DFT results

crystal; functional; result
L12 ScPd3 (111); learned potential, on a structure that it relaxed and DFT didn't; "adsorption energy of C by a learned potential, which relaxed the structure 2.66 eV; adsorption energy of CH3 by a learned potential, which relaxed the structure 0.41 eV; adsorption energy of C less that of CH3 by a learned potential, which relaxed the structure 2.25 eV"
fluorine on the (111) surface of silicon; r²SCAN; ionisation potential 6.74 eV